DFT results

Compound; Symmetry; Functional; Largest spin moment on one atom [μB]
tetragonal Cr₂AuPb₂; I4₁/amd, No. 141; PBE; 3.680